Task: estimate the RPBE at r2SCAN's lattice result for P on Si's site next to Sn on Si's site in α-quartz SiO2 (space group P3221) (charge 0, C1 symmetry).
Answer: interatomic distance d_P–O from the defect P, averaged over 4 adjacent O atoms 1.554 angstrom